First-principles data

r²SCAN predicts that CsK3Na4Se4 (P-43m) has a harmonic average of the effective mass of holes over crystal directions of 3.376 m₀ and a Γ-point frequency of the computational cell's topmost phonon branch of 173.7 1/cm.